Calculations on a defect pair of F replacing O and Si replacing Hf (F_O–Si_Hf) in o-HfO₂ (space group Pca2₁, orthorhombic) (charge 0, spin 1/2, on the O site with 3 Hf at a mean 2.10 Å, about C1 symmetry, nucleus: F with 2 Hf at 2.07 to 2.17 Å, part of the defect, 2.63 Å from the atom with the most spin) with r²SCAN on HSE06 geometries (remark: this charge is never the stable one; the electron may be partly the host's own; in a test radical the isotropic part was over 25% off the all-electron value) yield an a_iso(¹⁹F) of 253 MHz and a ¹⁹F axial hyperfine parameter (A∥ − a_iso)/2 of 30.4 MHz.